compound, system, theory, remark, result
a-SiO₂ with an OH site density of 4.1 sites/nm², "reaction O-H* + MoOF4 → O-MoOF3* + HF at a full inhibitor layer of bis(dimethylamino)dimethylsilane (bound by SiMe2(NMe2)2 + H* → SiC4H12N* + C2H7N; 2.1 per nm²), 1.45 nm² supercell", rev-vdW-DF2//r²SCAN+rVV10, not checked against measurements; one patch of a glass that a learned potential made; the slab has a lower form, "ETS relative to the separated reactants 0.34 eV; activation barrier from the adsorbed state 1.25 eV; ΔETS = ETS(with inhibitor) − ETS(without inhibitor), best site on each surface 0.78 eV; energy of the adsorbed products relative to the separated reactants 0.18 eV; E(separated products) − E(separated reactants) 0.28 eV"
clean Ru(0001), "reaction [C8H10N]* + HfCp(NMe2)3 → NMe2* + [C8H10N]Hf(C5H5)(NMe2)2* (HfCp(NMe2)3 = (cyclopentadienyl)tris(dimethylamido)hafnium) at a full inhibitor layer of N,N-dimethylaniline (bound by PhNMe2 → C8H10N* + ½ H2; 1.9 per nm²), 1.57 nm² supercell", optB88-vdW//r²SCAN+rVV10, "not checked against measurements; from a constrained structure, not a true saddle", ETS relative to the separated reactants 4.49 eV; activation barrier from the adsorbed state 5.44 eV
amorphous Si3N4, "reaction Si-N + H2S → Si-SH + H-N of one molecule with one Si-N bond, lowest found in a search over such bonds", PBE0-D3(BJ) on r²SCAN+rVV10 geometries, "barely checked against measurements; a learned potential made the glass; probably about 0.2 eV too low, to judge by coupled cluster on molecules; the molecule may have easier ways to react", E(TS) − E(free molecule) − E(empty glass) 2.84 eV
a-HfO₂ with an OH site density of 6.7 sites/nm², "reaction [C6H6N]* + Hf(MeCp)2Me2 → Me* + [C6H6N]Hf(MeCp)2Me (Hf(MeCp)2Me2 = dimethylbis(methylcyclopentadienyl)hafnium) at a full inhibitor layer of aniline (bound by aniline + OH* → C6H6N* + H2O; 4.2 per nm²), 1.19 nm² supercell", optB88-vdW//r²SCAN+rVV10, "not checked against measurements; a higher saddle may lie on the way; from a constrained structure, not a true saddle; one patch of a glass that a learned potential made", ETS relative to the separated reactants 1.31 eV
bare TiN(100) surface, "reaction Ru(C6H6)(chd) → Ru(chd)* + C6H6* (Ru(C6H6)(chd) = (benzene)(1,3-cyclohexadiene)ruthenium) at a full inhibitor layer of bis(dimethylamino)dimethylsilane (bound by SiMe2(NMe2)2 → SiC4H12N* + C2H6N*; 1.1 per nm²), less one molecule per cell,, 1.78 nm² supercell", optB88-vdW//r²SCAN+rVV10, "not checked against measurements; from a constrained structure, not a true saddle", "ETS relative to the separated reactants -0.57 eV; activation barrier from the adsorbed state 0.48 eV; ΔETS = ETS(with inhibitor) − ETS(without inhibitor), best site on each surface 0.42 eV"
amorphous Al2O3 with 7.2 OH per nm², "reaction O-H* + Mo(NtBu)2(NMe2)2 → O-Mo(NtBu)2(NMe2)* + HNMe2 (Mo(NtBu)2(NMe2)2 = bis(tert-butylimido)bis(dimethylamido)molybdenum) at a full inhibitor layer of aniline (bound by aniline + OH* → C6H6N* + H2O; 4.5 per nm²), 1.11 nm² cell", rev-vdW-DF2//r²SCAN+rVV10, "not checked against measurements; a surface atom is drawn up, over an unknown barrier; from a constrained structure, not a true saddle; one patch of a glass that a learned potential made; the slab has a lower form", "ETS relative to the separated reactants 10.16 eV; ΔETS = ETS(with inhibitor) − ETS(without inhibitor), best site on each surface 11.05 eV"
bare W(110), "reaction [C3H8N]* + HfCp(NMe2)3 → NMe2* + [C3H8N]Hf(C5H5)(NMe2)2* (HfCp(NMe2)3 = (cyclopentadienyl)tris(dimethylamido)hafnium) at a full inhibitor layer of trimethylamine (bound by NMe3 → C3H8N* + ½ H2; 3.4 per nm²), less one molecule per cell,, 1.48 nm² cell", r²SCAN+rVV10, not checked against measurements, ETS relative to the separated reactants 1.83 eV; activation barrier from the adsorbed state 2.90 eV
clean Cu(111), "reaction Ru(dmbd)(CO)3 → Ru(dmbd)(CO)2* + CO* (Ru(dmbd)(CO)3 = tricarbonyl(2,3-dimethylbutadiene)ruthenium) at a full inhibitor layer of ethanol (bound by EtOH → C2H5O* + ½ H2; 4.7 per nm²), 1.48 nm² supercell", optB88-vdW//r²SCAN+rVV10, "not checked against measurements; from a constrained structure, not a true saddle; the inhibitors move aside, over an unknown barrier", ETS relative to the separated reactants 0.48 eV; activation barrier from the adsorbed state 1.11 eV